{"formula": "GaAlN2", "sg": "R3m", "case": "(11-20) surface, 4.7 Å film", "xc": "HSE", "electron affinity χ [eV]": 3.42}
{"formula": "Li2SiO3", "sg": "Cmc21", "case": "(110) surface, 14.0 Å film", "xc": "PBEsol+D3", "electron affinity χ [eV]": 1.33}
{"formula": "KSbS2", "sg": "C2/c", "case": "(001) surface, 11.7 Å film", "xc": "LDA", "electron affinity χ [eV]": 3.84}
{"formula": "ordered W0.5Mo0.5Te2", "sg": "C2/m", "case": "isolated sheet, 2 layers", "xc": "rev-vdW-DF2", "electron affinity χ [eV]": 3.97}